First-principles data

- MoAu₄ intermetallic [R3̄m]: r2SCAN density 17.20 g/cm³, mean distance to the nearest neighbour 2.847 Å, lattice constant a 2.865 Å, lattice constant c 36.01 Å, mean distance from the Au site to its 12 nearest neighbours 2.901 Å